Computed values

With PBE0-D3(BJ)/SMD//B3LYP-D4, we obtain for the breaking of the Ge-O bond in a cluster model of GeO₂, Ge(OH)₃-OGe(OH)₃, on reaction with F⁻ in the aqueous phase (2 further explicit waters, etchant at 1 mol/L, associative path) (remark: this method missed its lab check; the change with temperature is unreliable) a base-10 logarithm of the per-bond Eyring rate in s⁻¹ at 80 °C and an etchant concentration of 1 mol L⁻¹ of 4.9.
Calculations on the aqueous cleavage of the Si-O bond of Si(OH)F2-OSi(OH)3 (a cluster model of SiO2) by HF with HCl (3 further explicit waters, etchant at 1 mol/L, its parts already together, associative path) with LC-ωPBE-D3(BJ)/SMD//B3LYP-D4 (remark: this method missed its lab check; the change with temperature is unreliable) yield a log₁₀(k_TST/s⁻¹) per bond (80 °C, [preassociated etchant] = 1 M) of 5.2.
Calculations on Sn–O bond cleavage by F⁻ in the tin silicate cluster model Sn(OH)₃-OSi(OH)₃ in aqueous solution (3 further explicit waters, etchant at 1 mol/L, a path on which the metal first binds the new group) with LC-ωPBE-D3(BJ)/SMD//B3LYP-D4 (remark: this method missed its lab check; the change with temperature is unreliable; the metal has fewer neighbors than in many solids, so may react far more easily than its film; the metal may hold too few waters; ωB97M-V's barriers on metals are below measured ones; forms with a further bridge, which can be much lower, were left out) yield a base-10 logarithm of the per-bond Eyring rate in s⁻¹ at 80 °C and an etchant concentration of 1 mol L⁻¹ of 6.4.
Calculations on GeH₃-H + H₃O⁺(aq) (acid hydrolysis, Ge–H cleavage) (3 further explicit waters, etchant at 1 mol/L, direct path with no adduct) with PBE0-D3(BJ)/SMD//B3LYP-D4 (remark: this method missed its lab check; the change with temperature is unreliable; ωB97M-V's barriers for Ge and SiGe are far above those from measured etch rates) yield a base-10 logarithm of the per-bond Eyring rate in s⁻¹ at 80 °C and an etchant concentration of 1 mol L⁻¹ of -8.9 and a base-10 logarithm of the per-bond Eyring rate in s⁻¹ at 160 °C and an etchant concentration of 1 mol L⁻¹ of -6.2.
Calculations on the breaking of the Si-O bond in a cluster model of SiO₂, Si(OH)F₂-OSiH₃, on reaction with F⁻ in the aqueous phase (4 further explicit waters, etchant at 1 mol/L, associative path) with LC-ωPBE-D3(BJ)/SMD//B3LYP-D4 (remark: this method missed its lab check; the change with temperature is unreliable) yield a base-10 logarithm of the per-bond Eyring rate in s⁻¹ at 80 °C and an etchant concentration of 1 mol L⁻¹ of 3.8.
Calculations on the aqueous oxidation of the Si-Si bond of Si(SiH3)(OH)2-SiH3 (a cluster model of silicon) by H2O2 (4 further explicit waters, etchant at 1 mol/L, multistep oxidation) with PBE0-D3(BJ)/SMD//B3LYP-D4 (remark: this method missed its lab check; the change with temperature is unreliable) yield a base-10 logarithm of the per-bond Eyring rate in s⁻¹ at 80 °C and an etchant concentration of 1 mol L⁻¹ of 0.1.
Calculations on Si cluster model SiH(SiH₃)₂-H undergoing Si-H oxidation by aqueous HO₂⁻ (no further explicit waters, etchant at 1 mol/L, multistep oxidation) with r2SCAN-D4/SMD//B3LYP-D4 (remark: this method missed its lab check; the change with temperature is unreliable; with so few waters the barrier may be far off) yield a base-10 logarithm of the per-bond Eyring rate in s⁻¹ at 80 °C and an etchant concentration of 1 mol L⁻¹ of 8.7.
With PBE0-D3(BJ)/SMD//B3LYP-D4, we obtain for the aqueous-phase hydrolysis of the Si-O linkage by H₃O⁺ in the Si(OSiH₃)F₂-OSiH₃ cluster representing SiO₂ (6 further explicit waters, etchant at 1 mol/L, associative path) (remark: this method missed its lab check; the change with temperature is unreliable; probably too high, as the hydronium must stay beside the bond) a base-10 logarithm of the per-bond Eyring rate in s⁻¹ at 80 °C and an etchant concentration of 1 mol L⁻¹ of 1.8 and a base-10 logarithm of the per-bond Eyring rate in s⁻¹ at 160 °C and an etchant concentration of 1 mol L⁻¹ of 1.9.